{"compound": "Y7CoIrTe2", "space_group": "Cm, monoclinic", "method": "LDA", "remark": "doubtful: it includes the strain energy of another functional's geometry", "energy of mixing from Y7Co2Te2 and Y7Ir2Te2 in the Imm2 structure [meV/atom]": 2.437}